First-principles data

compound	space group	functional	result	experiment
Ba2Cu3F10	C2/m, #12	r²SCAN shifted to the HSE06 gap	refractive index at 589 nm for light polarized at 43° to a 1.61; index of refraction at 589 nm for light polarized 22° from the c-axis 1.62; nb(589 nm) 1.62	-
Ti4Ta2Ge3C3	C2/c, #15	r²SCAN	cell volume per atom 13.5 Å3/atom	-
AgF	P63/mmc	r²SCAN	shear modulus G 11.8 GPa; Young's modulus E 33.6 GPa; lateral contraction ratio ν 0.42; crystal density 7.43 g/cm3; bulk modulus of elasticity 61.2 GPa; universal anisotropy factor AU 1.5	AgF (6-coordinated, Fm-3m): bulk modulus = 61 GPa; AgF (rock salt (B1), Fm-3m): density = 7.076 g/cm³
C14H10O6U	C2/m, #12	r²SCAN+rVV10	bulk modulus 16 GPa	-